Calculated properties

Task: estimate the r²SCAN on HSE06 geometries result for a Tc(Si) center in beta-silicon nitride (space group P63/m) (-2 charge state, S = 1/2, symmetry close to C1).
Answer: total nitrogen spin population 0.21 electrons, total silicon spin population 0.07 electrons and total technetium spin population 0.72 electrons

Q: What does r²SCAN+rVV10 give for a SnS-type SnGeSSe monolayer in which Ge and S sit on the upper side and Sn and Se on the lower side (relaxed from a polar start) (remark: not checked against measurements)?
A: The E_VBM(Γ) − E_vac (top side) is -5.317 eV and the Y-point conduction-band minimum (CBM) measured from the upper-surface vacuum level is -3.953 eV.

Q: What does harmonic transition-state theory on RPBE//rev-vdW-DF2 give for the reaction Ru(Me-amd)2(CO)2* → Ru(CH3NC(CH3)NCH2)(Me-amd)(CO)2* + H* on Ru(0001) precovered with 1.9 Me-amd per nm² (1.59 nm² cell, Me-amd: N,N'-dimethylacetamidinate) (remark: may be too fast, as any rise to the separated fragments isn't counted)?
A: The log₁₀ of the reaction probability per gas-surface collision at 300 °C, without blocking by the layer is -32.9.

Q: What does r²SCAN ΔSCF on r²SCAN+rVV10 geometries give for an F atom (bonded to 2 Zn of the surface) of reacted HF (split into F (on Zn) and H (on O)) on pristine (10-10)-oriented slab of wurtzite-phase ZnO (at a coverage of 0.75/nm²) (remark: not checked against measurements; other products may be lower)?
A: The ΔBE(F 1s) vs. F bonded to H in HF(g) is -5.43 eV, the F 1s CLS in the initial-state approximation, relative to F bonded to H in isolated HF molecules is -1.62 eV and the screening contribution to the F 1s binding energy shift with respect to F bound to H in gaseous HF is -3.81 eV.

Q: What does r²SCAN on r²SCAN+rVV10 geometries give for intact adsorbed CoCp(CO)2 on bare GaAs(110) surface (at a coverage of 0.74/nm²)?
A: The vacuum-level shift upon adsorption (vs. the adsorbate-free surface) is -1.04 eV.

Q: What does LAK on r²SCAN geometries give for an O atom (bonded to 4 In; 2.87 Å from the defect) at an O vacancy with one H 3.4 Å away (charge -1; as H on metal; the missing O was bonded to 3 In and 1 Zn; the metals nearest to the vacant site are In at 1.7 Å, In at 2.0 Å, In at 2.4 Å, In at 2.5 Å and Zn at 3.7 Å) in amorphous In-Zn-O with In:Zn = 5:1 (remark: such values missed their lab check; a learned potential made the glass; the structure isn't a minimum in HSE06; it may ionize in a larger cell; metals trap two of the electrons, and in HSE06 such forms are almost never as stable as charge +1)?
A: The ¹⁷O quadrupolar coupling constant C_Q is -3.08 MHz.

Task: estimate the RPBE on r²SCAN geometries result for Bi migration by the interstitial mechanism in Ta5N6 (space group P63/mcm) (remark: not checked against measurements).
Answer: E_int − E_min, with E_int for the true interstitial and E_min for the lowest-energy form, on a host site 0.22 eV

Task: estimate the r²SCAN+rVV10 result for a 5-atom Fe cluster on Si(111), with one CH3 on each top Si atom (unreacted with the surface) (remark: this method missed its lab check; may include a change of the surface itself; an atom lies within the surface; the lowest form lies wholly beneath the top layer; the two forms lie at unlike depths, so it's no preference of shape; the flat form isn't level).
Answer: energy of the heaped or upright form relative to the flat-lying form 4.90 eV

Task: estimate the r²SCAN-D4//ωB97X-D3(BJ) result for the reactant complex of the gas-phase ligand exchange Rh(acac)(cod) + AlH(CH3)2 → RhH(cod) + Al(acac)(CH3)2 (singlet; acac: acetylacetonate, cod: 1,5-cyclooctadiene) (remark: not checked against measurements).
Answer: enthalpy change from the free reactants at 298 K -77.8 kJ mol⁻¹

Q: What does PBEsol ΔSCF on HSE06 geometries give for a Ga atom (bonded to 5 O at 1.85 to 2.14 Å; 3.0 Å from the defect's centre; 6.2 Å into the amorphous In3GaZn2O8 from the interface) at an O vacancy (charge +2; 6.8 Å into the amorphous In3GaZn2O8 from the interface) in a stack of a-Al2O3/a-In3GaZn2O8 stack (remark: atoms' shifts narrowly missed their lab check; one small model of the interface; includes a wider rearrangement of the stack; an unsure alignment)?
A: The Ga 2p BE shift vs. the same atom without the defect is 0.00 eV, the Ga 2p chemical shift due to initial-state effects, relative to the same atom in the defect-free system is 0.00 eV and the contribution of final-state screening to the gallium 2p XPS shift compared with the same atom without the defect is 0.00 eV.

Task: estimate the r²SCAN+rVV10//rev-vdW-DF2 result for the reaction Ir(C2H4)(Cp)* → Ir(C2H4)* + (Cp)* on Ir(100) (remark: this method puts whole depositions too far uphill; an adsorbate's ring lies on the surface, and has nearly left its metal).
Answer: ΔE_rxn (species adsorbed separately) -0.75 eV

Q: What does optB86b-vdW on r²SCAN geometries give for a Nb(Ni) center in nickel disilicide (space group Fm-3m) (remark: not checked against measurements)?
A: The heat of solution of niobium (references: bulk Nb and bulk Ni) is 2.65 eV.

Task: estimate the DFT-r2SCAN result for the (V(Ti)–Cl(i)) defect complex in pentatitanium trisilicide (space group P63/mcm) (V_Ti on Wyckoff 6g) (remark: not checked against measurements; a lower pair with a displaced host atom isn't counted).
Answer: E_f − E_f,min for Cl sites, Ti-rich limit bounded by zero native defect formation energy 3.30 eV, E_f − E_f,min for Cl sites, Si-rich limit bounded by zero native defect formation energy 1.73 eV and formation energy above that of the most favorable Cl site, for chemical potentials at the middle of their allowed range 2.51 eV

Q: What does RPBE//r²SCAN+rVV10 give for the etch reaction TiO2(s) + 4 iPrOH(g) → Ti(OiPr)4(g) + 2 H2O(g) of TiO2 (bulk) (space group P42/mnm) (remark: only r2SCAN+rVV10 has a lab check's verdict)?
A: The overall reaction energy per atom removed is 0.17 eV.

Task: estimate the HSE06 on r²SCAN geometries result for an O atom (bonded to 2 In and 1 Ga; 3.75 Å from the defect) at interstitial H (charge -1; as a hydroxyl; nearest metals In at 2.4 Å, Ga at 2.6 Å, In at 2.6 Å, In at 2.7 Å and In at 2.8 Å) in amorphous In-Ga-O with In:Ga = 3:1 (remark: such values missed their lab check; a learned potential made the glass; it may ionize in a larger cell; metals trap two of the electrons, and in HSE06 such forms are almost never as stable as charge +1).
Answer: ¹⁷O quadrupolar coupling constant C_Q 6.48 MHz

Q: What does DFT-HSE06 give for the (N(O)–F(O)) defect complex in hafnium silicate (space group I41/amd) (charge +1, spin 1/2, about Cs symmetry, nucleus: Si with 3 O at 1.62 to 1.63 Å and 1 N at 1.74 Å, 1.74 Å from the atom with the most spin) (remark: the isotropic part lacks core polarization)?
A: The smallest-magnitude principal value of the ²⁹Si hyperfine tensor is 32.4 MHz, the middle principal silicon-29 HFC value by magnitude is 33.5 MHz and the silicon-29 hyperfine interaction along the principal axis of strongest coupling is 36.0 MHz.

Q: What does DFT-r2SCAN give for vacancy-mediated iridium diffusion in palladium silicide (space group P-62m) (Pd-substitutional, in a pair with V_Pd, rich limits at Δμi = 0 or zero vacancy formation energy, whichever is reached first, without other compounds) (remark: this method missed its lab check; diffusion in real samples may be far faster)?
A: The Pd-rich activation energy for diffusion via equilibrium vacancies is 2.89 eV and the Si-rich activation energy for diffusion via equilibrium vacancies is 1.85 eV.

Q: What does r²SCAN+rVV10 give for the etch step (*O)3SiF + HF(g) → (*O)2SiF2 + *OH (HF breaking the Si-O back bond) on (101) face of α-cristobalite SiO2 carrying 4.9 NH2 per nm² (in-plane cell area of 1.63 nm²) (remark: the surface is metastable, as it has a lower form; charges from the smooth valence density)?
A: The q_Bader(TS) summed over the atoms from the gas is -0.11 e and the net Bader charge on the atoms originating from the gas, with the products adsorbed is -0.16 e.

Task: estimate the transition-state theory on r²SCAN+rVV10 result for the reaction SbH* → Sb* + H* (decomposition of an adsorbed fragment; the group's H moves to a surface Si atom that is two bonds from its site) bridging the two atoms of one dimer (Si and Si) on otherwise clean pseudomorphic Si0.5Ge0.5(001)-2×1 on Si (−2.0% in-plane strain) (surface supercell of 2.36 nm²) (remark: this method missed its lab check on barriers; one random arrangement of the alloy).
Answer: log₁₀ of the first-order rate constant for barrier crossing at 400 °C, in s⁻¹ 10.5, log₁₀ of the first-order rate constant for barrier crossing at 600 °C, in s⁻¹ 11.0, log₁₀ of the first-order rate constant for barrier crossing at 800 °C, in s⁻¹ 11.3 and log₁₀ of the first-order rate constant for barrier crossing at 1000 °C, in s⁻¹ 11.5

Task: estimate the LAK on r²SCAN geometries result for an O atom (bonded to 2 In and 2 Zn; 3.59 Å from the defect) at interstitial H (charge -1; as a hydroxyl; nearest metals Zn at 2.5 Å, Zn at 2.5 Å, Zn at 2.6 Å, Zn at 2.7 Å and In at 2.9 Å) in amorphous In-Zn-O with In:Zn = 1:5 (remark: such values missed their lab check; a learned potential made the glass; it may ionize in a larger cell; metals trap two of the electrons, and in HSE06 such forms are almost never as stable as charge +1; includes a lasting rearrangement of the glass).
Answer: ¹⁷O quadrupolar coupling constant C_Q 2.60 MHz

Task: estimate the HSE06 on r²SCAN geometries result for an H atom (of a hydroxyl; nearest O at 0.992 and 1.64 Å; its O has Ga at 1.92 Å (which has 4 O), Zn at 2.04 Å (4 O), Zn at 2.43 Å (5 O)) at interstitial H (charge -1; as a hydroxyl; nearest metals Zn at 2.3 Å, Ga at 2.4 Å, Ga at 2.5 Å, Ga at 2.7 Å and Ga at 2.8 Å) in amorphous Ga-Zn-O with Ga:Zn = 2:1 (remark: such values missed their lab check, which had only other elements; a learned potential made the glass; metals trap two of the electrons; includes a lasting rearrangement of the glass).
Answer: ²H quadrupolar coupling constant (C_Q) 0.207 MHz and EFG asymmetry parameter η 0.13

Task: estimate the r²SCAN ΔSCF on HSE06 geometries result for an In atom (bonded to 6 O at 2.04 to 2.38 Å; 1.5 Å from the defect's centre; 2.3 Å into the amorphous InGa3Zn2O8 from the interface) at a Ga vacancy with added 2 H (charge +2; spin moment 1 μB; 2.3 Å into the amorphous InGa3Zn2O8 from the interface) in a stack of a-HfO2/a-InGa3Zn2O8 stack (remark: atoms' shifts narrowly missed their lab check; one small model of the interface; the mean of any spin-split line; includes a wider rearrangement of the stack; an unsure alignment; atoms move off their sites; the passivant doesn't stay bonded at the defect).
Answer: EB − ⟨EB⟩ for In 3d (average taken inside the amorphous InGa3Zn2O8 without the defect) 0.21 eV

Q: What does r²SCAN on r²SCAN+rVV10 geometries give for the reaction Zn-O + H2S → Zn-SH + H-O of one molecule with one Zn-O bond in amorphous InGaZnO4 (at one 2 Å bond picked for a low transition state, with the attacked Zn bonded to 4 O, and the leaving O to 1 Ga, 2 Zn and 1 In at angles of 111°, 120° and 122° to the bond) (remark: the same calculation in r2SCAN+rVV10 missed its lab check on reaction energies; a learned potential made the glass; other bonds change too; the search is unsure in glasses with a metal; the molecule falls apart with next to no barrier)?
A: The ΔE_rxn (vs. free molecule + empty glass, negative = favourable) is 0.74 eV.

Task: estimate the binary-encounter-Bethe (BEB) theory on G0W0 levels//ωB97X-D3(BJ) result for gaseous CrO2Cl2 (name: dichlorodioxochromium) (remark: not checked against measurements).
Answer: Maxwellian electron-impact ionization rate coefficient at Te = 2 eV 1.3e-16 m³/s, Maxwellian electron-impact ionization rate coefficient at Te = 3 eV 1.5e-15 m³/s, Maxwellian electron-impact ionization rate coefficient at Te = 5 eV 1.2e-14 m³/s and Maxwellian electron-impact ionization rate coefficient at Te = 10 eV 7.5e-14 m³/s